{"formula": "BaSrY2Se6", "sg": "Cm, No. 8", "xc": "DFT (PBEsol)", "lowest zone-center optical phonon frequency (negative if imaginary) [1/cm]": 48.15, "average ε_∞": 6.973, "n_∞ (orientational average)": 2.641}